crystal & symmetry & theory & net moment [μB per atom] \\
\hline
Nb$_3$Mo$_2$ReAl$_2$ & C2 & r²SCAN & 0.00 \\
LiPd3Ge2O6 & C2/m & r²SCAN & 0.00 \\
CaNb2O6 & P-3 & PBE0 & 0.00 \\
Ni$_2$HgIn & Fm$\bar{3}$m & PBEsol & 0.00 \\
Bi$_6$CdTe$_4$ & R$\bar{3}$m & r²SCAN+rVV10 & 0.00 \\
CaLaH$_5$ & P4/mmm & PBEsol & 0.00 \\
TiVO2 & R-3m & r²SCAN & 0.01 \\
TiPdAu$_3$ & Cm & LDA & 0.00 \\
rhombohedral AgBiSe$_2$ & R$\bar{3}$m & HSE06 & 0.00 \\
CsPbF$_3$ & P4mm & r²SCAN+rVV10 & 0.00 \\
Ga2Al3SeI9 & P1 & r²SCAN & 0.00 \\
Rh$_3$AgIn$_4$ & P4/mmm & r²SCAN & 0.00 \\
Rb$_{14}$Cu$_{12}$O$_{13}$ & Pm$\bar{3}$m & r²SCAN+U & 0.00 \\
Li2LaGaSe4 & I-42m & HSE06 & 0.00 \\
PbSe & Cmcm & rev-vdW-DF2 & 0.00 \\
BiSbS$_3$ & Pnma & HSE06+D3 & 0.00 \\